Simulation summary

With r2SCAN+D3(BJ), we obtain for KLaAg2I6 (space group R3) (remark: doubtful: it includes the strain energy of another functional's geometry) an E_f of -1.33 eV atom⁻¹.